Simulation summary

crystal  symmetry  system  theory  remark  result
Cl diffusion along the Σ7 (321)[-111] symmetric tilt grain boundary in bcc Mo  -  -  GGA-PBEsol  the same calculation in r2SCAN missed its lab check  Q ∥ [-111] (incl. any defect formation) 0.63 eV; Q ∥ [1-45] (incl. any defect formation) 3.12 eV; minimum activation energy over directions, referenced to bulk diffusion -2.54 eV; Q_gb,min − Q_bulk + E_seg -4.49 eV
ZrSiO4  I41/amd  Ge on Zr's site  G0W0@r²SCAN + r²SCAN relaxation energies  the host's gap may be too narrow; not converged with the cell's size; not checked against measurements  transition level ε(-2/0) measured from the VBM 4.12 eV
CH2OH adsorbed on Ru(0001) precovered with 2.9 tmm per nm²  -  1.02 nm² cell, tmm: trimethylenemethane  optB88-vdW//rev-vdW-DF2  the same calculation in rev-vdW-DF2 missed its lab check on clean surfaces  formation energy referenced to gas-phase CH4, H2O and H2 1.56 eV; adsorption energy relative to that on the clean surface (positive = destabilized) 0.74 eV
Si2N2O  Cmc21  Ni on Si's site, charge 0, spin 2, about C1 symmetry, nucleus: Ni with 1 O at 1.77 Å and 3 N at 1.84 to 1.90 Å, part of the defect and with the most spin  PBEsol on HSE06 geometries  transition-metal guests' couplings missed their lab check; much of the isotropic part may be the PAW potential's error; the orbital term is left out, and may be large  ⁶¹Ni isotropic hyperfine coupling constant a_iso 37.4 MHz